Simulation summary

## C5H12CdCl3N in #9
r2SCAN+rVV10 and r2SCAN results
single-crystal elastic constant C44: 8.7 GPa
single-crystal elastic constant C55: 9.7 GPa
single-crystal elastic constant C66: 11.0 GPa
single-crystal elastic constant C15: -0.6 GPa
single-crystal elastic constant C25: -0.5 GPa
single-crystal elastic constant C35: -4.5 GPa